DFT results

compound; system; theory; remark; result
surface reaction Ru(CO)5(ads) → Ru(CO)4(ads) + CO(ads) on Ru(0001) at an initial CO coverage of 7.5 nm⁻²; simulation cell of 1.59 nm² in the surface plane; rev-vdW-DF2; "this method missed its lab check on clean surfaces' barriers; the saddle has no imaginary mode on a rigid slab"; "energy of the transition state relative to the gas-phase reactant -3.28 eV; energy of the transition state less that on the clean surface, both relative to the gas 1.23 eV"
dissociation step *Ir(CH2CHCH2)(CO)3 → *Ir(CH2CHCH2)(CO)2 + *CO on O/Ir(111) with 7.4 O atoms per nm² already on the surface; simulation cell of 1.61 nm² in the surface plane; rev-vdW-DF2; this method missed its lab check on clean surfaces' barriers; energy of the transition state relative to the gas-phase reactant -2.51 eV
reaction MoH2Cp2* → MoHCp2* + H* on Mo(111); -; optB88-vdW//rev-vdW-DF2; "the same calculation in rev-vdW-DF2 missed its lab check; it probably has a faster way to split"; energy of the transition state relative to the gas-phase reactant -5.00 eV
elementary step SiBr3N(CH3)2* → N(CH3)2* + SiBr3* over Mo/Si-terminated MoSi2(110) (tetragonal phase); -; r2SCAN+rVV10//rev-vdW-DF2; "the same calculation in rev-vdW-DF2 missed its lab check; only an estimate, as no saddle converged"; energy of the transition state relative to the gas-phase reactant -0.96 eV